We ran DFT (r2SCAN) on interstitial hydrogen near the interface between amorphous Y$_2$O$_3$ and the underlying amorphous SiO$_2$ (site in a-SiO$_2$ at 3.9 Å from interface no. 1, bound to 1 O in the +1 state and to 1 Si in the -1 state) (remark: one site in one model; a metastable level in HSE06; its depth differs with its charge; the same calculation in HSE06 missed its lab check) and found that its thermodynamic charge-state transition energy (0/-1) measured from the valence band top of amorphous Y$_2$O$_3$ is 1.55 eV.